Computed values

Crystal & Space group & Case & Method & Remark & Result & measured \\
\hline
Pb2CdS2Se & P3m1 & - & LDA & - & computed smallest direct gap 0.423 eV & - \\
Ba3SrTa2O9 & P-3m1 & +2.4% biaxial strain in the (10-10) plane, other dimensions held & HSE06 & - & computed smallest direct gap 5.048 eV; strain energy 11.50 meV/atom; average in-plane stress (tensile positive) 4.609 GPa & - \\
BeCu$_{2}$SiTe$_{4}$ & I-4 & - & HSE06 & - & computed smallest direct gap 1.682 eV & - \\
titania (TiO$_{2}$) & Pnma & - & AM05 & - & computed smallest direct gap 2.449 eV & TiO2 (anatase, I41/amd): smallest direct gap 3.5 eV \\
Y3ScO6 & R-3 & +1% uniaxial strain along [11-20] & HSE06 & - & computed smallest direct gap 6.204 eV & - \\
InSCl & R3m & - & DSH & - & computed smallest direct gap 4.018 eV & - \\
PbMg$_{4}$Se$_{5}$ & Imm2 & - & revM06 & - & computed smallest direct gap 3.700 eV & - \\
BeAg2PbSe4 & I-4, no. 82 & on the lattice of BeAg2GeSe4 & r²SCAN & - & computed smallest direct gap 0.339 eV & - \\
distrontium germanide (Sr$_{2}$Ge) & Fm-3m & -1.5% [111] uniaxial strain, lateral dimensions fixed & HSE06 & - & computed smallest direct gap 0.727 eV & - \\
CaSiSeO6 & P312 & on the lattice of CaGeSeO6 & SOGGA11 & - & computed smallest direct gap 3.378 eV & - \\
MgAu$_{2}$SnSSe$_{3}$ & Cm & - & ωB97X & - & computed smallest direct gap 4.909 eV & - \\
SnSi$_{11}$ & Pmm2 & - & GFN1-xTB (tight binding) & doubtful: the gap is so narrow that the bands may be crossed or inverted & computed smallest direct gap 0.396 eV & - \\
In$_{2}$C$_{3}$N$_{6}$ & C2/m & keeping the Y$_{2}$C$_{3}$N$_{6}$ lattice & DD-RSH-CAM+SOC & - & computed smallest direct gap 2.299 eV & - \\
K$_{2}$SrO$_{2}$ & P-3m1 & - & B1WC & - & computed smallest direct gap 1.599 eV & - \\
NaBiZr$_{2}$O$_{6}$ & R3 & - & HSE03+SOC & - & computed smallest direct gap 4.115 eV; reciprocal of the direction-averaged inverse hole effective mass 3.574 m_e; Hill shear modulus 63.52 GPa; E$_{Hill}$ 156.8 GPa; elastic stiffness constant C$_{11}$ 203.3 GPa; elastic stiffness constant C$_{12}$ 71.78 GPa & - \\
Al$_{5}$P$_{4}$As & I-4 & at 2 GPa & HSE06 & - & computed smallest direct gap 2.639 eV & - \\
Ba$_{2}$Sr$_{2}$Ti$_{2}$Te$_{7}$Se & P1 & at 2 GPa & LDA & - & computed smallest direct gap 0.777 eV & - \\
LiZn$_{2}$ScSe$_{4}$ & I-42m & at 0.5 GPa & HSE06 & - & computed smallest direct gap 3.265 eV & - \\
Tl$_{2}$SCl$_{6}$ & Fm-3m & keeping the Cs$_{2}$SCl$_{6}$ lattice & HSE06 & - & computed smallest direct gap 3.237 eV & - \\
BaGeAs$_{2}$O$_{8}$ & C2/m & - & DD-r²SCANH & - & computed smallest direct gap 6.867 eV & - \\
strontium nitride hydride (Sr$_{2}$NH) & P-3m1 & keeping the Ba$_{2}$NH lattice & HSE06 & - & computed smallest direct gap 2.660 eV & - \\
silver dicyanamide (AgC$_{2}$N$_{3}$) & Cmcm & - & HSE06+D3 & - & computed smallest direct gap 4.756 eV & - \\
zinc-blende magnesium selenide & F-43m & ε$_{biax}$ = +1.6% in the (001) plane, all other strains zero & DD-r²SCANH & - & computed smallest direct gap 4.284 eV & unstrained MgSe (zincblende, F-43m): band gap 4.0 eV \\
tetragonal scheelite BVO & - & ε$_{biax}$ = +2% in the (001) plane, all other strains zero & WC & - & computed smallest direct gap 2.175 eV & - \\